Simulation summary

According to r2SCAN+D3(BJ)-ATM, the Zr2O(110) surface (Pnnm, #58) (11.4 Å thick) has a density of states within about 0.2 eV of the Fermi level of 0.671 states/eV per atom.

At the DFT (PBEsol) level, the Fe2Co3Pt5(110) surface (P4/mmm, #123) (3.8 Å thick) shows a surface energy of 2.5 J/m2.

According to DFT-LDA, the In(Si) defect (site 1 of 6) in SnSi6C4Ge3 (P1, #1) (1-in-18 replacement) has a density of states within about 0.4 eV of the Fermi level of 0.108 states/eV per atom.

At the MACE-MPA-0+D3(BJ) (machine-learned potential) level, RbScTe2 (P6_3/mmc, #194) shows a lowest optical phonon at the zone centre (negative if imaginary) of 32.60 cm⁻¹.

At the DFT (PBEsol) level, TiMnSb (P4/nmm, #129) shows an elastic constant C33 of 235.1 GPa, an elastic constant C44 of 22.67 GPa, a Poisson's ratio (Hill average) of 0.329, a longitudinal speed of sound in a polycrystal of 5.048 km/s, a transverse speed of sound in a polycrystal of 2.546 km/s and an elastic Debye temperature of 332.8 K.

According to r2SCAN+rVV10, the Pt2Ni3(110) surface (I4/mmm, #139) (3.8 Å thick) (remark: doubtful: it includes the strain energy of another functional's geometry) has a surface energy of 2.6 J/m2.

At the vdW-DF3-opt1 level, the ordered Sn0.25Ge0.75(001) surface (Cmcm, #63) (H-terminated 4.2 Å slab) (remark: doubtful: it includes the strain energy of another functional's geometry) shows a surface energy relative to the bulk and H2 molecules of 0.423 J/m².

At the HSE06+D3(BJ) level, the neutral S(i) defect in ordered MoS1.5Te0.5 (P2/m, #10) (vs. pure elements, 24 atoms/cell) (remark: doubtful: it includes the strain energy of another functional's geometry) shows a defect formation energy of 0.7 eV.

According to r2SCAN meta-GGA, BaAuGa2 (R-3m) has a lattice constant a of 4.405 Å, a lattice constant c of 18.24 Å, a density of 7.699 g/cm³, a mean distance to the nearest neighbour of 2.844 Å and a shortest distance between two atoms of 2.651 Å.

At the PBEsol+DMFT level, FeZn6 (Fm-3m, #225) shows a largest lasting moment of a d shell in the paramagnet of 0.479 μB and a largest instantaneous moment of a d shell of 1.729 μB.

At the r2SCANh level, Al2BP2As (P3m1) shows a calculated widest gap near the Fermi level of 1.430 eV and a calculated gap between filled and empty levels of 1.430 eV.

According to vdW-DF, the Mg6RhAg2(0001) surface (P-3m1, #164) (8.7 Å thick) has a work function of 2.6 eV.

At the r2SCAN meta-GGA level, LuCu2O4 (I4_1/a, #88) shows a density of states within about 0.4 eV of the Fermi level of 0.245 states/eV per atom, a spin polarisation near the Fermi level of 88.51 % and a largest spin moment on one atom of 0.321 μB.

According to DFT (PBEsol), Pt7Ag5 (P2/m, #10) has a density of states within about 0.4 eV of the Fermi level of 0.863 states/eV per atom.

According to rVV10, a sheet of Pb4O2SBr2 (C2/m) (2 layers) has an ionization energy of 5.7 eV.

According to PBEsol+DMFT, the (11-20) surface of PdNiCu2 (R-3m) (3.9 Å film) has a largest lasting moment of a d shell in the paramagnet of 0.681 μB, a largest instantaneous moment of a d shell of 1.018 μB and a mass enhancement of the quasiparticles of 2.571.

According to r2SCAN+rVV10, the neutral V(Se) defect (next to 2 Sn and 1 Ti) in TiSn2PtSe8 (P2/m, #10) (24-atom simulation cell) has a mean outward shift of the defect site's first shell of neighbours of 0.076 Å and a largest shift of a host atom of 0.347 Å.

According to HISS, the neutral V(Sn) defect (site 3 of 3) in LaTa6Sn6 (P6/mmm, #191) (26-atom simulation cell) has a density of states within about 0.4 eV of the Fermi level of 0.319 states/eV per atom.

According to DFT (PBEsol), the Au(Pd) defect in BaCa3Pd (I4mm, #107) (1-in-5 replacement) has a substitution energy of -0.2 eV.

According to SCAN+rVV10, SnPbGe10S2Se10 (Cm, #8) has an energy of formation of -0.2 eV/atom.

According to HSE12s, the Co(Pt) defect (4-fold site) in diplatinum silicide (P31m, #157) (1-in-18 replacement) has a density of states within about 0.4 eV of the Fermi level of 0.195 states/eV per atom.

At the PET-OMat-S (machine-learned potential) level, the cesium copper tribromide(100) surface (I4/mmm, #139) (11.0 Å thick) shows a surface energy of 0.1 J/m2.

At the HSE06 hybrid DFT level, ZrCu2Zn10 (P-1) shows a density of states within about 0.4 eV of the Fermi level of 0.238 states/eV per atom.

According to r2SCAN meta-GGA, the Bi(Ta) defect in C15 TaCr2 (1-in-8 replacement) has a lattice constant a of 6.904 Å, a mean distance from the doped site to its 16 nearest neighbours of 2.908 Å and a change in volume per atom of 0.947 %.

At the r2SCAN+SOC level, the Sc2HfB6(10-10) surface (P6/mmm, #191) (14.1 Å thick) shows a density of states within about 0.2 eV of the Fermi level of 0.273 states/eV per atom.

According to optB88-vdW, the (0001) surface of PtPd3Bi8 (R-3) (7.8 Å film) (remark: doubtful) has a work function of 4.2 eV.

According to DFT-LDA, the Ga(Sn) defect (next to 4 Si) in ordered Si0.5Sn0.5 (Cm, #8) (Ga doping level: 6.25%) has a density of states within about 0.4 eV of the Fermi level of 0.121 states/eV per atom.

At the r2SCAN+D3(BJ) level, the neutral V(In) defect (next to 4 P) in In3GaP2Sb2 (R3m, #160) (32-atom simulation cell) shows a density of states within about 0.4 eV of the Fermi level of 0.258 states/eV per atom.

At the PET-MAD-S 1.6 (machine-learned potential) level, ZnCdSb2Te4Cl2 (C2/m, #12) (remark: doubtful: the cell and its end members may not have kept one structure) shows an energy of mixing from CdSbTe2Cl and ZnSbTe2Cl in the C2/m structure of 13.69 meV/atom.

According to rev-vdW-DF2, Hf2ZrSnSe3S5 (P1) has a volume of 24 Å³/atom.

At the r2SCAN meta-GGA level, the CsCl-type RhZn(110) surface (10.5 Å thick) shows a surface energy of 1.9 J/m2.

According to DFT (PBEsol), Sc5GeSe2S3 (C2/m, #12) has a density of states within about 0.4 eV of the Fermi level of 0.223 states/eV per atom, a shear modulus (Hill average) of 54.06 GPa, a Young's modulus (Hill average) of 132.2 GPa, a highest zone-centre vibration of the computed cell of 302.6 cm⁻¹, an energy of mixing from Sc5GeSe5 and Sc5GeS5 in the C2/m structure of 12.05 meV/atom and a Poisson's ratio (Hill average) of 0.222.